{"compound": "BaSb2Te4", "space_group": "Pnma, #62", "method": "HSEsol", "remark": "the crystal is unstable", "−ΔE_rxn for O2 uptake [eV per molecule]": 4.92}
{"compound": "HgTeS3", "space_group": "R3c, #161", "method": "r2SCAN", "remark": "the crystal is unstable", "−ΔE_rxn for O2 uptake [eV per molecule]": 3.76}
{"compound": "LiCuIn2Te4", "space_group": "Pc, #7", "method": "r2SCAN+rVV10", "remark": "the crystal is unstable", "−ΔE_rxn for O2 uptake [eV per molecule]": 5.10}
{"compound": "ordered MoTe1.5Se0.5", "space_group": "P3m1, #156", "method": "r2SCAN+rVV10", "remark": "the crystal is unstable", "−ΔE_rxn for O2 uptake [eV per molecule]": 5.63}